DFT results

C-for-Si substitution in the near-interface region of the SiO$_2$/4H-SiC(1$\bar{1}$00) stack, in 4H-SiC at 0.3 Å from interface 2, a (3C, 1O)-coordinated site; HSE06 (remark: one site in one model; one charge is only metastable; this method missed its lab check); (0/-2) charge transition level above the VBM of amorphous SiO$_2$: 6.04 eV; thermodynamic transition level (0/-2), energy below the conduction band minimum of amorphous SiO$_2$: 1.43 eV; (-1/-2) charge transition level above the VBM of 4H-SiC: 3.49 eV; E$_C$ − E(-1/-2) for 4H-SiC: -0.35 eV; (-1/-2) charge transition level above the VBM of amorphous SiO$_2$: 5.99 eV; thermodynamic transition level (-1/-2), energy below the conduction band minimum of amorphous SiO$_2$: 1.49 eV
an O vacancy near the interface of amorphous SiO2 on β-Ga2O3(-201), 0.4 Å into the amorphous SiO2 from interface 2, at a site bonded to 2 Ga + 1 Si; HSE06 (remark: one site in one model; this method missed its lab check); (+1/0) charge transition level above the VBM of amorphous SiO$_2$: 4.01 eV; thermodynamic transition level (+1/0), energy below the conduction band minimum of amorphous SiO$_2$: 3.46 eV
O vacancy near the interface of SiO$_2$ on Si$_{0.25}$Ge$_{0.75}$(001) at its own lattice constant, at a depth of 1.5 Å in amorphous SiO$_2$ from interface 1, 2-fold coordinated by Si; HSE06 (remark: one site in one model; one charge is only metastable; not converged with the cell's size; this method missed its lab check); (+2/0) charge transition level above the VBM of amorphous SiO$_2$: 3.16 eV; thermodynamic transition level (+2/0), energy below the conduction band minimum of amorphous SiO$_2$: 4.31 eV